Simulation summary

* a-InGaZnO4 at a low density of 5.53 g/cm³, O atom (bonded to 2 Ga and 1 Zn; 2.64 Å from the defect) at an O vacancy holding two H (charge +2; as one H on metal and a hydroxyl; the missing O was bonded to 1 In, 1 Ga and 1 Zn; nearest metals Zn at 1.9 Å, In at 2.1 Å, Ga at 2.7 Å, Zn at 3.4 Å and Zn at 3.4 Å): LAK on r2SCAN geometries (remark: such values missed their lab check; a learned potential made the glass) nuclear quadrupole coupling constant C_Q of ¹⁷O 5.54 MHz